the aqueous equilibrium [TiF2(OH)2(H2O)2] + HF ⇌ [TiF3(OH)(H2O)2] + H2O
functional: DLPNO-CCSD(T)/CBS//B3LYP-D4 plus ωB97M-V/SMD solvation with no outer waters
remark: not checked against measurements, and ωB97M-V/SMD's mean absolute error on binding constants is 8.1 log units
log K value for the reaction at 25 °C: 8.4